γ-CoV2O6 in P-1 was studied in HSE06, where its calculated E_g^dir equals 2.85 eV.
CuTcI6 in C2/m, no. 12 was studied in HSE06, where its calculated E_g^dir equals 0.71 eV.
KYb(C2O4)2·4H2O in C2/c, no. 15 was studied in HSE06, where its calculated E_g^dir equals 4.62 eV.
RbScHBP2O9 in P-1, no. 2 was studied in HSE06, where its calculated E_g^dir equals 7.08 eV and its calculated band gap including spin-orbit coupling equals 7.06 eV.
Within HSE06, CsRbHfCl6 in P-31c, no. 163 is found to have a calculated E_g^dir of 5.66 eV, a calculated band gap including spin-orbit coupling of 5.59 eV and a calculated minimum vertical band gap in the presence of SOC of 5.59 eV.
C22H8F8I4 in P-1, no. 2 was studied in HSE06, where its calculated E_g^dir equals 3.88 eV, its calculated band gap including spin-orbit coupling equals 3.81 eV and its calculated minimum vertical band gap in the presence of SOC equals 3.88 eV.
orthorhombic CaVO3 was studied in GW (G0W0@HSE06), where its calculated E_g^dir equals 1.78 eV, its calculated band gap including spin-orbit coupling equals 1.70 eV, its quasiparticle residue at the top of the valence band equals 0.73 and its quasiparticle renormalization factor Z at the CBM equals 0.74.
ordered Mg0.5Zn0.5Se in P3m1, no. 156 was studied in HSE06, where its calculated E_g^dir equals 2.78 eV, its calculated band gap including spin-orbit coupling equals 2.64 eV and its calculated minimum vertical band gap in the presence of SOC equals 2.64 eV.
LiBaLaSe3 in Cmcm, no. 63 was studied in HSE06, where its calculated E_g^dir equals 2.63 eV, its calculated band gap including spin-orbit coupling equals 2.33 eV and its calculated minimum vertical band gap in the presence of SOC equals 2.58 eV.
Within HSE06, LaBi2IO8 in Cmmm, no. 65 is found to have a calculated E_g^dir of 2.44 eV, a calculated band gap including spin-orbit coupling of 2.05 eV and a calculated minimum vertical band gap in the presence of SOC of 2.28 eV.
Within HSE06, Ni2FeTi3(PO4)6 in R3, no. 146 is found to have a calculated E_g^dir of 0.97 eV.
LiAuC2 in P-6m2, no. 187 was studied in HSE06, where its calculated E_g^dir equals 2.51 eV, its calculated band gap including spin-orbit coupling equals 1.97 eV and its calculated minimum vertical band gap in the presence of SOC equals 2.21 eV.